Simulation summary

oxygen vacancy (V_O) in amorphous indium gallium oxide with In:Ga = 1:2
functional: r²SCAN
remark: a learned potential made the glass; probably too shallow; leaves out levels buried in the valence band; some of its traps are shallow in r2SCAN, and may ionise in a larger cell
σ_sites of the occupied KS defect level, charge 0: 0.38 eV

SiBr2* → SiBr* + Br* on the Si-terminated tetragonal WSi2(112) surface
functional: rev-vdW-DF2
remark: not checked against measurements
surface reaction energy ΔE, each adsorbate in its own cell: -0.30 eV

perovskite polymorph of NaTaO3, (001) film, -2% biaxial epitaxial strain, Pnma
functional: r2SCAN+rVV10
remark: not checked against measurements
oxygen character of the valence-band-edge states: 0.98
Ta contribution to the conduction band minimum: 0.95
O contribution to the conduction band minimum: 0.05

clean ruthenium (0001) surface, tetrakis(ethylmethylamido)hafnium adsorbed on a full inhibitor layer of acetylacetone (enol) (bound by Hacac → C5H7O2* + ½ H2; 2.5 per nm²), 1.57 nm² supercell, gas pressure 10 Pa
functional: transition-state theory on rev-vdW-DF2//r2SCAN+rVV10
remark: not checked against measurements; with estimated vibrations
log10 of the equilibrium fractional coverage by the intact molecule at 250 °C, ignoring reactions: -7.9

amorphous SiO2 with 4.1 OH per nm², etch step (*O)3Si(OH) + HF(g) + MeOH(g) → (*O)3SiF + CH3OH(g) + H2O(g) (HF replacing OH, with MeOH as the proton's relay), at a site where one Si atom starts bonded to O at 1.59, O at 1.61, O at 1.64, O at 1.65 Å, 1.45 nm² cell
functional: transition-state theory on ωB97M-V//r2SCAN+rVV10 with a CCSD(T) cluster correction
remark: r2SCAN+rVV10 missed its lab check on barriers; one patch of a glass that a learned potential made; one site of one small amorphous model; the products lie above the transition state; the surface is metastable, as it has a lower form
common logarithm of the elementary-step rate constant in s⁻¹ at 25 °C, referenced to the adsorbed state: -5.8
common logarithm of the elementary-step rate constant in s⁻¹ at 250 °C, referenced to the adsorbed state: 1.8
common logarithm of the elementary-step rate constant in s⁻¹ at 600 °C, referenced to the adsorbed state: 5.8

w-Al0.75Sc0.25N:B with B at 4.17% of cation sites, zero external stress, random alloy modelled by one Al34Sc12B2N48 SQS
functional: GGA-PBEsol
remark: not checked against measurements
cell length a: 3.207 Å
lattice constant c: 4.949 Å

interstitial H in amorphous In-Ga oxide (In:Ga = 2:1), charge -1, as a hydroxyl whose O is bonded to In at 2.24 Å, In at 2.29 Å, In at 2.33 Å, with the next O 1.7 Å from H
functional: r²SCAN
remark: a learned potential made the glass; this method's wavenumbers just missed their lab check
harmonic O–H bond-stretching wavenumber: 3135 cm^-1
O-H bond length: 0.994 Å
Bader charge of H: 0.60 e

non-crystalline InGaZnO4 formed by cooling at 270 kelvin per picosecond, O atom (bonded to 2 In and 1 Ga; 3.90 Å from the defect) at interstitial H (charge -1; as a hydroxyl; nearest metals Zn at 2.2 Å, Zn at 2.3 Å, In at 2.5 Å, In at 2.6 Å and In at 2.7 Å)
functional: LAK on r2SCAN geometries
remark: such values missed their lab check; a learned potential made the glass; metals trap two of the electrons, and in HSE06 such forms are almost never as stable as charge +1; includes a lasting rearrangement of the glass
oxygen-17 quadrupolar coupling C_Q: 4.93 MHz

CsCl-type ScAl with its (110) face coated by a thin layer of melt-quenched SiO2, layer atom density 40 per nm², sample mean (N = 2), simulation cell area 128 Å²
functional: r²SCAN
remark: not checked against measurements; a learned potential made the layer; the bare face reconstructs in this cell
fraction of reflected electrons with conserved in-plane wavevector: 0.67
fraction of electrons reflected into a different band: 0.19

splitting of the silicon model compound SiH(SiH3)2-SiH3 at the Si-Si bond by the OH⁻ anion in water, 1 M etchant, 3 more waters treated explicitly, associative channel
functional: r2SCAN-D4/SMD//B3LYP-D4
remark: this method missed its lab check
Gibbs free energy of the product complex relative to the separated reactants at 25 °C: -53.3 kJ mol⁻¹

reaction Ti(NH2)CpCl3* → Ti(NH2)CpCl2* + Cl* on N/Ti-terminated TiN(100)
functional: optB88-vdW//rev-vdW-DF2
remark: this method puts whole depositions too far uphill
surface reaction energy ΔE, each adsorbate in its own cell: -0.09 eV

rutile SnO2, vanadium substitutional on tin, BTE-RTA, T = 300 K, q = +1, n_def = 1e20 cm⁻³, carrier-phonon scattering not included
functional: r2SCAN + T-matrix and Boltzmann transport
remark: this method missed its lab check on dopants that give free carriers; the defect's scattering is probably a little low; the change in the bonds probably reaches beyond the atoms calculated
phonon frequency at 50% cumulative lattice thermal conductivity: 2.8 THz
MFP below which phonons contribute 50% of the lattice thermal conductivity: 70 nm

the reaction TaCl* + H* → Ta* + HCl* on Si-terminated TaSi2(10-12)
functional: RPBE//rev-vdW-DF2
remark: this method puts whole depositions too far uphill
surface reaction energy ΔE, each adsorbate in its own cell: 2.60 eV

the (411) twin boundary in θ-CuAl2
functional: RPBE
remark: not checked against measurements
GBE (grain boundary energy): 0.410 J m⁻²

zinc-blende GaAs (space group F-43m), vacancy of As next to interstitial H, charge +1, spin 1/2, about Cs symmetry, nucleus: Ga with 3 As at 2.46 to 2.48 Å and 1 H at 2.79 Å, with the most spin
functional: HSE
remark: this charge is never the stable one; the isotropic part lacks core polarization
⁶⁹Ga isotropic hyperfine coupling: 1626 MHz
⁶⁹Ga anisotropic hyperfine parameter b (A∥ = a + 2b): 71.6 MHz

ZnO, yttrium substitutional on zinc (Y_Zn), N_defect = 1e20 cm^-3, charge state +1, free-carrier scattering omitted
functional: HSE06 (partly with r2SCAN force constants) + T-matrix and Boltzmann transport
remark: the same calculation in r2SCAN missed its lab check on dopants that give free carriers; the defect's scattering is probably a little low
average phonon-defect scattering rate at 1.5 THz: 33 ns⁻¹
average phonon-defect scattering rate at 2 THz: 71 ns⁻¹
average phonon-defect scattering rate at 3 THz: 44 ns⁻¹
average phonon-defect scattering rate at 4 THz: 26 ns⁻¹